Calculated properties

- NaReF₆ (sodium rhenium fluoride) (Fm-3m), molybdenum dopant on a rhenium site, 1 in 4: r2SCAN (remark: doubtful: the run may have ended in a false, metastable or unconverged electronic or spin state) average distance from the impurity site to the 6 nearest atoms 1.871 Å
- BaRuO₃ (barium ruthenium oxide) (P6₃mc), iron dopant on a ruthenium site, 16.7% Fe: r2SCAN (remark: doubtful: the run may have ended in a false, metastable or unconverged electronic or spin state) average distance from the impurity site to the 6 nearest atoms 1.888 Å, lattice volume change on a per-atom basis -1.768 %
- orthorhombic perovskite ZnGeO₃, cobalt dopant on a germanium site, 1 in 8: r2SCAN (remark: doubtful: the run may have ended in a false, metastable or unconverged electronic or spin state) average distance from the impurity site to the 6 nearest atoms 1.954 Å, lattice volume change on a per-atom basis 0.568 %
- AgSbTe₂ (I4₁/amd), germanium dopant on an antimony site, 1 in 8: r2SCAN average distance from the impurity site to the 6 nearest atoms 3.026 Å, lattice volume change on a per-atom basis -1.474 %
- tetragonal SrHfO3 (I4/mcm), Na substituting for Hf, 1 in 6: r2SCAN average distance from the impurity site to the 6 nearest atoms 2.422 Å, lattice volume change on a per-atom basis 1.405 %
- Zr₄P₃S (R-3m), hafnium dopant on a zirconium site (next to 6 P), 1 in 16: r2SCAN average distance from the impurity site to the 6 nearest atoms 2.621 Å
- Pb₃CdSeTe₃ (Pmmm), gallium dopant on a cadmium site, 1 in 4: r2SCAN (remark: doubtful: the k-mesh, or the interpolation on it, may be too coarse) average distance from the impurity site to the 6 nearest atoms 3.129 Å
- pyrite-type PdN2 (Pa-3), As substituting for Pd, 6.25% As: r2SCAN (remark: doubtful) average distance from the impurity site to the 6 nearest atoms 2.216 Å
- GeBi₄Te₇ (P-3m1), gold dopant on a bismuth site (site 2 of 2), 1 in 12: r²SCAN+rVV10 (remark: doubtful: the cells may differ in a second way, such as a distortion that only some of them made, so their differences needn't come from the stated change) average distance from the impurity site to the 6 nearest atoms 2.947 Å
- V₄FeGe₃ (vanadium iron germanide) (C2/c), cobalt dopant on an iron site, 1 in 4: r2SCAN (remark: doubtful: the cells may be in different spin or electronic states, so their differences needn't come from the stated change) average distance from the impurity site to the 6 nearest atoms 2.428 Å, lattice volume change on a per-atom basis -0.070 %
- Au-In-Sn compound Au₄InSn₅ (C2/m), lithium dopant on a gold site (next to 2 In and 4 Sn), 1 in 20: PBEsol (remark: doubtful: the result may have an error that comes from the set-up or the analysis) average distance from the impurity site to the 6 nearest atoms 2.908 Å
- WC-type WN, fluorine dopant on a nitrogen site, 25% F: r2SCAN (remark: doubtful: the result may have an error that comes from the set-up or the analysis) average distance from the impurity site to the 6 nearest atoms 2.391 Å